According to transition-state theory on rev-vdW-DF2//r2SCAN+rVV10, the reaction PH3(g) → PH2* + H* (dissociative adsorption) at the two atoms of the upper terrace's last dimer (bare Si and bare Si) on adsorbate-free Si(001)-2×1 with SB steps in the rebonded configuration (slab model with a 4.73 nm² lateral cell) (remark: r2SCAN+rVV10 missed its lab check on barriers; a bare dimer is flat rather than buckled in some state; the steps were kept buckled, though a level form with spins is lower in some methods) has a log10 of the rate of crossing the barrier in s⁻¹ (from the gas at 1 Torr, per free site, 400 °C) of 4.5, a log10 of the rate of crossing the barrier in s⁻¹ (from the gas at 1 Torr, per free site, 600 °C) of 4.0, a log10 of the rate of crossing the barrier in s⁻¹ (from the gas at 1 Torr, per free site, 800 °C) of 3.8, a log10 of the rate of crossing the barrier in s⁻¹ (from the gas at 1 Torr, per free site, 1000 °C) of 3.6, a log10 of the rate constant of crossing the barrier in s⁻¹ (from the adsorbed state, 400 °C) of 7.1 and a log10 of the rate constant of crossing the barrier in s⁻¹ (from the adsorbed state, 600 °C) of 8.3. At the transition-state theory on r2SCAN+rVV10 level, the reaction Si2H6(g) → Si2H5* + H* (dissociative adsorption; Si2H5 goes to the Ge atom and H to the Si atom) at the two atoms of one dimer (bare Si and bare Ge) on otherwise H-saturated Si(001)(2×1) (slab model with a 2.36 nm² lateral cell) (remark: this method missed its lab check on barriers) shows a log10 of the rate of crossing the barrier in s⁻¹ (from the gas at 1 Torr, per free site, 400 °C) of 3.3, a log10 of the rate of crossing the barrier in s⁻¹ (from the gas at 1 Torr, per free site, 600 °C) of 3.0, a log10 of the rate of crossing the barrier in s⁻¹ (from the gas at 1 Torr, per free site, 800 °C) of 2.8, a log10 of the rate of crossing the barrier in s⁻¹ (from the gas at 1 Torr, per free site, 1000 °C) of 2.7, a log10 of the rate constant of crossing the barrier in s⁻¹ (from the adsorbed state, 400 °C) of 10.7 and a log10 of the rate constant of crossing the barrier in s⁻¹ (from the adsorbed state, 600 °C) of 11.1. According to transition-state theory on rev-vdW-DF2//r2SCAN+rVV10, the etch step (*NH)3SiF + HF(g) → (*NH)2SiF2 + *NH2 (HF breaking the Si-N back bond; NH in place of three of the site's O neighbours) on α-cristobalite SiO<sub>2</sub>(101) with 4.9 single Si-OH groups per nm² (periodic surface cell, 1.63 nm² in area) (remark: r2SCAN+rVV10 missed its lab check on barriers) has a log10 of the rate of crossing the barrier in s⁻¹ (from the gas at 1 Torr, per free site, 25 °C) of -4.8, a log10 of the rate of crossing the barrier in s⁻¹ (from the gas at 1 Torr, per free site, 250 °C) of -1.8, a log10 of the rate of crossing the barrier in s⁻¹ (from the gas at 1 Torr, per free site, 600 °C) of -0.2, a log10 of the rate constant of crossing the barrier in s⁻¹ (from the adsorbed state, 25 °C) of -4.7, a log10 of the rate constant of crossing the barrier in s⁻¹ (from the adsorbed state, 250 °C) of 2.4 and a log10 of the rate constant of crossing the barrier in s⁻¹ (from the adsorbed state, 600 °C) of 6.1. At the transition-state theory on HSE06-D3(BJ)//r2SCAN+rVV10 level, the reaction Ga(CH3)3(g) + NH2* → NH(Ga(CH3)2)* + CH4(g) (exchange with a surface group; the two bonds swap partners) at a surface Ga atom on otherwise H-covered GaN(0001) (H on three top atoms in four, a neighbouring Ga bears H, 1.05 nm² cell) (remark: not checked against measurements; other bonds change too; the surface rearranged as it relaxed) shows a log10 of the rate of crossing the barrier in s⁻¹ (from the gas at 1 Torr, per free site, 700 °C) of -0.9, a log10 of the rate of crossing the barrier in s⁻¹ (from the gas at 1 Torr, per free site, 900 °C) of -0.6 and a log10 of the rate of crossing the barrier in s⁻¹ (from the gas at 1 Torr, per free site, 1100 °C) of -0.5. At the transition-state theory on HSE06-D3(BJ)//r2SCAN+rVV10 level, the ligand transfer F* + SiCl2(CH3)2 → Cl* + SiFCl(CH3)2, which hands Cl to the added Hf atom (originally bonded to 6 F) on HfF<sub>4</sub>(100) with an extra HfF<sub>4</sub> formula unit (periodic surface cell, 1.52 nm² in area) (remark: r2SCAN+rVV10 missed its lab check on barriers) shows a log10 of the rate of crossing the barrier in s⁻¹ (from the gas at 1 Torr, per free site, 150 °C) of -1.4, a log10 of the rate of crossing the barrier in s⁻¹ (from the gas at 1 Torr, per free site, 250 °C) of -1.2, a log10 of the rate of crossing the barrier in s⁻¹ (from the gas at 1 Torr, per free site, 350 °C) of -1.0, a log10 of the rate constant of crossing the barrier in s⁻¹ (from the adsorbed state, 150 °C) of 3.3, a log10 of the rate constant of crossing the barrier in s⁻¹ (from the adsorbed state, 250 °C) of 4.9 and a log10 of the rate constant of crossing the barrier in s⁻¹ (from the adsorbed state, 350 °C) of 6.1. At the transition-state theory on HSE06-D3(BJ)//r2SCAN+rVV10 level, the etch step CH3F(g) → CH3 (on 1 O) + F (on 1 Sn) (CH3F breaking its C-F bond) on clean rutile SnO<sub>2</sub>(110) surface (simulation box with 1.29 nm² in-plane area) (remark: not checked against measurements; sensitive to the slab's thickness) shows a log10 of the rate of crossing the barrier in s⁻¹ (from the gas at 1 Torr, per free site, 250 °C) of -6.4, a log10 of the rate of crossing the barrier in s⁻¹ (from the gas at 1 Torr, per free site, 600 °C) of -2.7, a log10 of the rate constant of crossing the barrier in s⁻¹ (from the adsorbed state, 25 °C) of -15.9, a log10 of the rate constant of crossing the barrier in s⁻¹ (from the adsorbed state, 250 °C) of -4.1 and a log10 of the rate constant of crossing the barrier in s⁻¹ (from the adsorbed state, 600 °C) of 2.3. At the transition-state theory on HSE06-D3(BJ)//r2SCAN+rVV10 level, the reaction O-H* + GaMe3 → O-GaMe2* + CH4 (first ligand exchange) on Ge(100)-(2×1), with one OH and one H on each dimer, and every OH on the same side of the row (1.28 nm² cell) (remark: r2SCAN+rVV10 missed its lab check on barriers) shows a log10 of the rate of crossing the barrier in s⁻¹ (from the gas at 1 Torr, per free site, 200 °C) of 0.5, a log10 of the rate of crossing the barrier in s⁻¹ (from the gas at 1 Torr, per free site, 300 °C) of 0.4, a log10 of the rate of crossing the barrier in s⁻¹ (from the gas at 1 Torr, per free site, 400 °C) of 0.3, a log10 of the rate constant of crossing the barrier in s⁻¹ (from the adsorbed state, 100 °C) of 0.4, a log10 of the rate constant of crossing the barrier in s⁻¹ (from the adsorbed state, 200 °C) of 3.0 and a log10 of the rate constant of crossing the barrier in s⁻¹ (from the adsorbed state, 300 °C) of 4.7. At the transition-state theory on rev-vdW-DF2//r2SCAN+rVV10 level, the reaction Zn(CH3)2(g) → ZnCH3* + CH3* (dissociative adsorption; ZnCH3 goes to the P atom and CH3 to the In atom) at two top atoms that surface each other across a trough (bare In and bare P) on clean InP (110) facet (slab model with a 1.47 nm² lateral cell) (remark: r2SCAN+rVV10 missed its lab check on barriers) shows a log10 of the rate of crossing the barrier in s⁻¹ (from the gas at 1 Torr, per free site, 550 °C) of 4.5, a log10 of the rate of crossing the barrier in s⁻¹ (from the gas at 1 Torr, per free site, 700 °C) of 4.2, a log10 of the rate constant of crossing the barrier in s⁻¹ (from the adsorbed state, 400 °C) of 12.1 and a log10 of the rate constant of crossing the barrier in s⁻¹ (from the adsorbed state, 550 °C) of 12.3. According to transition-state theory on rev-vdW-DF2//r2SCAN+rVV10, the ligand transfer F* + AlCl(CH3)2 → CH3* + AlFCl(CH3), which hands CH3 to a top Hf atom (originally bonded to 5 F and 3 O; already with 2 CH3 in place of as many F) on fluorinated monoclinic HfO2(-111), with 18.3 F per nm² (1.31 nm² cell) (remark: r2SCAN+rVV10 missed its lab check on barriers; a higher saddle may lie on the way; a surface atom is also pulled from its site; the barrier may be largely the molecule's release from another site; the products lie above the transition state; the starting surface has a lower form; the surface is metastable, as it has a lower form) has a log10 of the rate of crossing the barrier in s⁻¹ (from the gas at 1 Torr, per free site, 150 °C) of -2.5, a log10 of the rate of crossing the barrier in s⁻¹ (from the gas at 1 Torr, per free site, 250 °C) of -2.2, a log10 of the rate of crossing the barrier in s⁻¹ (from the gas at 1 Torr, per free site, 350 °C) of -2.0, a log10 of the rate constant of crossing the barrier in s⁻¹ (from the adsorbed state, 150 °C) of -2.0, a log10 of the rate constant of crossing the barrier in s⁻¹ (from the adsorbed state, 250 °C) of 0.7 and a log10 of the rate constant of crossing the barrier in s⁻¹ (from the adsorbed state, 350 °C) of 2.5. According to transition-state theory on HSE06-D3(BJ)//r2SCAN+rVV10, the ligand transfer F* + SiBr4 → Br* + SiFBr3, which hands Br to a top Zn atom (originally bonded to 4 F and 1 O) on fluorinated w-ZnO(10-10) (11.9 F/nm²) (periodic surface cell, 1.34 nm² in area) (remark: r2SCAN+rVV10 missed its lab check on barriers; the surface is metastable, as it has a lower form) has a log10 of the rate of crossing the barrier in s⁻¹ (from the gas at 1 Torr, per free site, 150 °C) of 2.3, a log10 of the rate of crossing the barrier in s⁻¹ (from the gas at 1 Torr, per free site, 250 °C) of 2.0, a log10 of the rate of crossing the barrier in s⁻¹ (from the gas at 1 Torr, per free site, 350 °C) of 1.7, a log10 of the rate constant of crossing the barrier in s⁻¹ (from the adsorbed state, 150 °C) of 7.0, a log10 of the rate constant of crossing the barrier in s⁻¹ (from the adsorbed state, 250 °C) of 8.0 and a log10 of the rate constant of crossing the barrier in s⁻¹ (from the adsorbed state, 350 °C) of 8.7. At the transition-state theory on r2SCAN+rVV10 level, the etch step *Zn + *OH + HF(g) → *Zn-F + H2O(g) (HF turning OH into H2O, with its F going to Zn; once the site has reacted with 1 HF) on clean a-InGaZnO<sub>4</sub> (periodic surface cell, 1.16 nm² in area) (remark: not checked against measurements; a barrierless path may exist; one patch of a glass that a learned potential made; the products lie above the transition state; the saddle may be that of another motion) shows a log10 of the rate of crossing the barrier in s⁻¹ (from the gas at 1 Torr, per free site, 25 °C) of 3.9, a log10 of the rate of crossing the barrier in s⁻¹ (from the gas at 1 Torr, per free site, 250 °C) of 3.2, a log10 of the rate of crossing the barrier in s⁻¹ (from the gas at 1 Torr, per free site, 600 °C) of 2.9, a log10 of the rate constant of crossing the barrier in s⁻¹ (from an intermediate, 25 °C) of 7.1, a log10 of the rate constant of crossing the barrier in s⁻¹ (from an intermediate, 250 °C) of 9.4 and a log10 of the rate constant of crossing the barrier in s⁻¹ (from an intermediate, 600 °C) of 10.7. At the transition-state theory on RPBE//r2SCAN+rVV10 level, the reaction H2S(g) → SH* + H* (dissociative adsorption) at the two atoms of one dimer (bare As and bare As) on bare GaAs(001)-β2(2×4) (top dimer, 2.55 nm² surface cell) (remark: r2SCAN+rVV10 missed its lab check on barriers; the saddle may be that of another motion) shows a log10 of the rate of crossing the barrier in s⁻¹ (from the gas at 1 Torr, per free site, 400 °C) of -5.8, a log10 of the rate of crossing the barrier in s⁻¹ (from the gas at 1 Torr, per free site, 550 °C) of -4.3, a log10 of the rate of crossing the barrier in s⁻¹ (from the gas at 1 Torr, per free site, 700 °C) of -3.3, a log10 of the rate constant of crossing the barrier in s⁻¹ (from an intermediate, 400 °C) of 1.8, a log10 of the rate constant of crossing the barrier in s⁻¹ (from an intermediate, 550 °C) of 3.7 and a log10 of the rate constant of crossing the barrier in s⁻¹ (from an intermediate, 700 °C) of 5.0. According to transition-state theory on rev-vdW-DF2//r2SCAN+rVV10, the reaction AlCH3(g) + H* → AlH(CH3)* (insertion in a surface bond) at a surface Si atom at a step's edge on step-and-terrace 4H-SiC(000-1) surface, H-covered, with a step height of one bilayer (slab model with a 2.62 nm² lateral cell) (remark: not checked against measurements) has a log10 of the rate of crossing the barrier in s⁻¹ (from the gas at 1 Torr, per free site, 1100 °C) of -0.5, a log10 of the rate of crossing the barrier in s⁻¹ (from the gas at 1 Torr, per free site, 1350 °C) of 0.1, a log10 of the rate of crossing the barrier in s⁻¹ (from the gas at 1 Torr, per free site, 1600 °C) of 0.5 and a log10 of the rate constant of crossing the barrier in s⁻¹ (from the adsorbed state, 1100 °C) of 7.7.